Task: estimate the r2SCAN result for Sc2GaN3 (P3m1).
Answer: mass per unit volume 4.155 g/cm^3, average nearest-neighbor distance ⟨dNN⟩ 2.024 Å, a-axis length 3.357 Å, lattice constant c 8.256 Å and Sc-site bond length averaged over the 4 nearest neighbours 2.083 Å

Task: estimate the r2SCAN result for ZrPtGe2 (P4/nmm).
Answer: mass per unit volume 10.30 g/cm^3, average nearest-neighbor distance ⟨dNN⟩ 2.697 Å, a-axis length 3.882 Å, lattice constant c 9.231 Å and Pt-site bond length averaged over the 4 nearest neighbours 2.605 Å

Q: What does r2SCAN give for AgCu2Sn (I-4m2)?
A: The mass per unit volume is 9.374 g/cm^3, the average nearest-neighbor distance ⟨dNN⟩ is 2.784 Å, the a-axis length is 3.937 Å, the lattice constant c is 8.085 Å and the Sn-site bond length averaged over the 12 nearest neighbours is 2.809 Å.

Q: What does r2SCAN give for CdTe (Pmmn)?
A: The mass per unit volume is 5.216 g/cm^3, the average nearest-neighbor distance ⟨dNN⟩ is 2.821 Å, the a-axis length is 4.627 Å, the lattice constant b is 14.34 Å, the lattice constant c is 6.911 Å and the Cd-site bond length averaged over the 4 nearest neighbours is 2.852 Å.
Experiment gives CdTe (F-43m) a density of 5.86 g/cm³ (300 K).